First-principles data

compound, space group, case, theory, remark, theoretical HOMO-LUMO energy gap ΔEHL [eV]
ordered Hg0.8Zn0.2Se, No. 160, "gold substituting for mercury (Au_Hg) (site 4 of 4), 25% Au substitution", PBE, -, 0.000
In2GaAs3, Imm2, "Si substituting for As (next to 2 Ga and 2 In), 1 in 15", PBE+D3(BJ), -, 0.000
BiSb5Te6, P3m1, "Ge substituting for Sb (site 5 of 5), 6.67% Ge", HSE06, "doubtful: the step to a band edge, which was taken from another method's bands, may not hold here", 0.000
Ga3SbAs2, No. 156, "lead substituting for gallium (Pb_Ga) (next to 3 As and 1 Sb), 8.33% Pb substitution", PBE, -, 0.000